formula	space group	functional	remark	enthalpy of formation [eV/atom]
Lu<sub>2</sub>Sc<sub>2</sub>N<sub>2</sub>O<sub>3</sub>	Cm	r²SCAN+D3(BJ)-ATM	doubtful: it includes the strain energy of another functional's geometry	-2.90
TaW5	Cmmm	r²SCAN	-	-0.07
MgSiPAs	I212121	r²SCAN+D3(BJ)	-	-0.47
Sb4Se3	Pnma	HSE06+D3(BJ)	-	-0.08